crystal  space group  case  functional  remark  result
4H-SiC  P63mc  W on C's site, 4H polytype, hexagonal (h) C site, charge +3, 1 unpaired electron, W relaxed off the site, like an interstitial beside a vacancy, no free-carrier scattering, 1e20 defects/cm³, averaged over directions  r2SCAN + T-matrix and Boltzmann transport  this method missed its lab check on dopants that give free carriers; the defect's scattering is probably a little low; leaves out scattering by the defect's spin or reorientation  lattice thermal conductivity κ_L at room temperature including only the force-constant perturbation of the defect 151 W/m-K
ZnInGaO4  R3m  Ba on In's site, ordered model, charge -1, no free-carrier scattering, 1e20 defects/cm³, averaged over directions  PBEsol (partly with r2SCAN force constants) + T-matrix and Boltzmann transport  the same calculation in r2SCAN missed its lab check on dopants that give free carriers; the real, disordered material conducts heat much less well  κ_lat at room temperature with the defects modeled as pure mass disorder 22.5 W/m-K
beta-gallia  -  point defect S_{O}, threefold O site, two Ga_oct neighbors, charge +2, off-center S, free-carrier scattering neglected, 1e20 cm⁻³ defects, b < c < a axis convention  HSE06 (partly with r2SCAN force constants) + T-matrix and Boltzmann transport  the same calculation in r2SCAN missed its lab check on dopants that give free carriers; the defect's scattering is probably a little low  lattice thermal conductivity along the a axis at room temperature 10.4 W/m-K; lattice thermal conductivity along the b axis at room temperature 15.1 W/m-K; κ_ph (⊥ ab, T = 300 K) 13.8 W/m-K